First-principles data

When ordered Ga0.5Al0.5As in P-4m2 is calculated with GFN1-xTB (tight binding), the volume per atom is 22.8 Å^3/atom. We ran PET-OMat-S (machine-learned potential) on CoPd4Zn in P4/mmm (remark: without LO-TO splitting) and found that its ω_max(Γ) is 221 cm-1. When CrGaB2O6 in R-3 (spins up-up-down) is calculated with PBEsol+SOC, the largest local magnetic moment (spin contribution) is 2.800 Bohr magnetons, the magnitude of the largest atomic orbital magnetic moment is 0.031 Bohr magnetons and the ΔE relative to the FM-initialised state is 0.498 meV per Cr atom. When YFeIrSi2 in I-4m2 (-2% equibiaxial strain in (001)) is calculated with HISS+SOC, the electronic DOS in a window of about ±0.2 eV centered on the Fermi energy is 0.266 states/eV per atom, the strain energy E_s is 14.77 meV atom⁻¹ and the average in-plane normal stress (+ tensile, − compressive) is -7.853 GPa. We ran DFT-PBEsol on In5P2As2Sb in C2 and found that its bulk modulus is 56 GPa. We ran DFT (r2SCAN) on Hg3Zn3SSe5 in P3m1 (+3.6% biaxial strain in the (0001) plane, other dimensions held) and found that its mean distance to the closest neighbouring atom is 2.558 Å, its shortest Zn nearest-neighbour distance is 2.485 Å and its longest Zn bond length in the first coordination shell is 2.588 Å. We ran PET-OMAD-S (machine-learned potential) on ordered TlCuS0.5Te0.5 in Amm2 and found that its formation energy is -0.12 eV atom⁻¹. We ran SevenNet-0 (machine-learned potential) on MnFe3S4 in P-42m and found that its volume per atom is 17.3 Å^3/atom. We ran DFT (r2SCAN) on Ta2InSe2S2 in Cc (Cc atomic arrangement with 57% mixed pairs) and found that its volume per atom is 23.9 Å^3/atom. We ran DFT-PBEsol on ordered Si1.5Ge0.5C in Cm (+0.75% equibiaxial strain in (001)) and found that its longest C bond length in the first coordination shell is 2.046 Å and its strain component in the direction normal to (001) is -0.566 %. We ran DFT (r2SCAN) on Ta2IrGe2 in P4/mbm and found that its electronic DOS in a window of about ±0.2 eV centered on the Fermi energy is 0.734 states/eV per atom. When La6TiNbBi10 in P-31m (+1% equibiaxial strain in (0001)) is calculated with DFT (r2SCAN), the lattice constant a is 9.934 Å, the lattice parameter c is 6.398 Å, the crystallographic density D_x is 9.305 g/cm^3, the mean distance to the closest neighbouring atom is 3.135 Å, the shortest Bi nearest-neighbour distance is 2.967 Å and the longest Bi bond length in the first coordination shell is 3.670 Å. We ran HSE06+D3 on C12H4P2Se2 in P-1 (under 2 GPa pressure) and found that its volume per atom is 13.1 Å^3/atom. We ran DFT (r2SCAN) on CaBeAsH in P3m1 (on the lattice of CaBePH) and found that its computed E_g is 1.56 eV. We ran DFT (r2SCAN) on Co2NiGe in P4/mmm and found that its lowest zone-centre optic mode frequency (negative when imaginary) is 145.1 cm-1. We ran DFT (r2SCAN) on BaMgAuSi2 in I-4m2 and found that its crystallographic density D_x is 6.278 g/cm^3, its mean distance to the closest neighbouring atom is 2.734 Å, its lattice constant a is 4.497 Å, its lattice parameter c is 10.85 Å and its ⟨d_NN⟩ (Ba site, 16-fold coordination) is 3.464 Å.